Computed values

galena (PbS) [Fm-3m], Rh on Pb's site
functional: DD-RSH-CAM
remark: spin-orbit coupling matters here, and is left out; less sure for a partly filled d or f shell; this method missed its lab check
transition level above valence band (+1/0): 0.21 eV
transition level below conduction band (+1/0): 0.37 eV

product complex of the gas-phase abstraction Cu(iPr-amd) + O → Cu(CH3CH(CH2)NC(CH3)NCH(CH3)CH3) + OH, triplet; iPr-amd: N,N'-diisopropylacetamidinate
functional: ωB97X-D3(BJ)
C-H distance (bond that the reaction breaks): 5.58 Å
C-H Mayer bond order (bond that the reaction breaks): 0.00
O-H distance (bond that the reaction forms): 0.96 Å
O-H Mayer bond order (bond that the reaction forms): 0.95